Simulation summary

| compound | space group | case | method | remark | result |
|---|---|---|---|---|---|
| the reaction CH3C(CH)OH* → CH3C(CH)O* + H* on Al/Co-terminated CoAl(110) | - | - | rev-vdW-DF2 | this method missed its lab check | activation barrier relative to the adsorbed reactant 0.42 eV |
| bare Mo(110) | - | Cl atom (in Cl3Ti; bonded to Ti, and to Mo of the surface) of the adsorbed product of the step TiCl4 → TiCl3* + Cl*, coverage 0.89 per nm² | RPBE ΔSCF on r2SCAN+rVV10 geometries | its lab check passed, but had no case like this; the product may have lower forms | Cl 2p3/2 binding energy (referenced to the Fermi level, calibrated to one measured line) 199.07 eV |
| rutile tin(IV) oxide | #136 | tin-site iron (Fe_Sn), charge +1, spin 3/2, about D2h symmetry, nucleus: Sn with 6 O at 2.06 to 2.08 Å, 5.74 Å from the atom with the most spin, mean of 8 alike | HSE06 | the ground state is unsure; the isotropic part lacks core polarization | tin-119 hyperfine tensor eigenvalue with the smallest absolute value -2.94 MHz; intermediate-magnitude principal value of the ¹¹⁹Sn hyperfine tensor -3.13 MHz; tin-119 hyperfine tensor eigenvalue with the largest absolute value -3.38 MHz |
| a shorted capacitor of tetragonal (P4mm) PbTiO3 (001) between V(001) electrodes | - | 16 cation planes thick, ending in TiO2 below and PbO above, bcc V strained to fit the film, abrupt single-domain model, polarized toward the top interface | LDA on r2SCAN+rVV10 geometries | not checked against measurements; the electrode is strained by up to 7.9%; carriers spilled into the film in r2SCAN+rVV10, so barriers and fields reflect a pinned band edge, not the interface | electric field across the film thickness (negative when opposing the polarisation) 0.2 MV/cm |
| an interstitial H2 molecule in amorphous Ga-Zn oxide (Ga:Zn = 1:2) | - | mean over sites beside voids | HISS | a learned potential made the glass; not checked against measurements | lowest one-step dissociation barrier of H2 to M–H and O–H (charge 0) 0.51 eV; lowest single-hop migration barrier of H2 in charge state 0 0.84 eV |
| 2H-molybdenum(IV) sulfide | - | defect pair of hydrogen in an interstitial position and sulfur-site fluorine (H_i–F_S), 2H polytype, at the measured lattice, charge 0, Cs symmetry, local vibrational mode: the 2nd highest of 3 | r2SCAN | - | harmonic wavenumber 820 cm^-1; harmonic frequency with the defect's H replaced by D 601 cm^-1 |
| an extra Mg atom in amorphous sp²-bonded BN | - | charge 0, mean over cells | r2SCAN | not checked against measurements; the glass is a bond-switching model; may be too low, as a lower state was found | activation barrier for moving 10 Å from the ground-state site 2.66 eV |
| a free-standing (001) film of 6 cation layers cut from polar orthorhombic (Pca21) HfO2 | - | polar axis c, 1×2 cell, with 2 × (OH⁻ added on the positive face and H⁺ added on the negative face), doped with 1 N for O and 1 F for O per 52 Å² cell, dopants in the outermost cation layer at the polarization's negative face | r2SCAN+rVV10 | not checked against measurements; sensitive to the arrangement of H | change in the vacuum level difference across the slab relative to the undoped slab (positively polarised face minus negatively polarised face) -0.92 eV |
| polar orthorhombic (Pca21) ZrO2 with La on 6.25% of the cation sites and Nb on 6.25% of the cation sites | - | stress-free, one quasi-random Zr28La2Nb2O64 cell, uniform polarization reversal with the polar and spacer layers swapping roles | r2SCAN+rVV10 | - | transition-state cell volume normalised by the number of cation sites 34.65 Å3; theoretical band-gap energy (at the transition state) 3.60 eV |
| threefold-coordinated In atom (two P neighbors, one O neighbor, one dangling bond) near the Al2O3/In-terminated InP(001) interface | - | 0.5 Å into the InP from interface 1, the upper cation-terminated (001) face of InP against Al2O3, total charge 0, reaction: In• + H2 → In-H + H | r2SCAN + transition-state theory with a kT/h prefactor | one path at one site in one model; the released atom ends up bonded, not free; not checked against measurements | decadic logarithm of the forward rate constant in 1/s, corrected for zero-point energy, at 125 °C -1.0; decadic logarithm of the forward rate constant in 1/s, corrected for zero-point energy, at 400 °C 4.9 |
| the aqueous reaction CH3C(O)OOH + GeF(OH)2(SiH3) → CH3COOH + GeF(OH)2(OSiH3) | - | undissociated molecules at 1 mol/L in pure water, no explicit solvent | LC-ωPBE-D3(BJ)/SMD//B3LYP-D4 | checked against only a few measurements | ΔG_rxn at 25 °C -432.6 kJ mol⁻¹ |
| N_O point defect in Pca21-HfO2, located at the 90° domain wall (head-to-tail configuration, wall plane (011)) | - | a twin that exchanges b and c, by the operation (a,c,b), charge -1, defect at (0.25, 0.75, 0.25) of the non-polar parent's cell, O site 3-fold in one domain and 4-fold in the other, one defect per 74 Å² of wall, wall moving with oxygen staying in its cation tetrahedron | PBEsol on r2SCAN+rVV10 geometries | not checked against measurements; the periodic cell distorts the wall's potential step; the wall slides freely from some places; uncorrected for its images' field, which can attract the wall | Ea for domain-wall motion past the defect (overall, easy direction) 0.141 eV; maximum cumulative energy rise as the domain wall passes the defect, harder direction 0.564 eV |
| titanium at the coincidence-lattice interface of copper (111) with the (0001) face of β-phase Si3N4 | - | one solute atom per 0.50 nm², matched at 9:1 surface cells, rotated by 0°, Si3N4 strained by -0.3% and -0.3% | r2SCAN | this method missed its lab check; an idealized interface, with no sites tried inside the Si3N4; the conductor would break within itself first; the fracture surfaces are metastable; includes a transfer of charge that parted faces wouldn't have | Rice-Wang strengthening energy per solute atom (positive = strengthening, negative = embrittling), solute remaining on the Si3N4 surface -0.79 eV; change in work of separation per unit area, solute on the Si3N4 fracture surface -0.25 J/m² |
| elemental silicon (Si) | #227 | ordered alloy formed by replacing 1 out of every 8 Si atoms with B, neutral Si7B cell of symmetry P-43m, in shear on (111) along [11-2], other stresses relaxed | r2SCAN | - | length of the most stretched Si–Si bond at 17.5% shear strain 2.401 angstrom; length of the most stretched Si–Si bond at 21% shear strain 2.415 angstrom; length of the most stretched Si–Si bond at 24.5% shear strain 2.433 angstrom; length of the most stretched Si–Si bond at 28% shear strain 2.456 angstrom; length of the most stretched Si–Si bond at 31.5% shear strain 2.473 angstrom; length of the most stretched Si–Si bond at 35% shear strain 2.528 angstrom |
| gaseous Cu(OH)(dmap) | - | name: (1-dimethylamino-2-propoxo)(hydroxo)copper | ωB97X-D3(BJ) | - | Cu Hirshfeld charge 0.60 e; Hirshfeld partial charge of the OH fragment -0.41 e; Hirshfeld charge on the 1-dimethylamino-2-propoxo ligand -0.19 e; Hirshfeld spin population on the Cu atom 0.69; Hirshfeld spin on the coordinated OH group 0.09; Hirshfeld spin population on the 1-dimethylamino-2-propoxo ligand 0.22 |
| gaseous TaBr | - | name: tantalum monobromide | PBE0-D3(BJ)//ωB97X-D3(BJ) | a ground state's spin is unsure | ΔEel(triplet → quintet) -0.19 eV |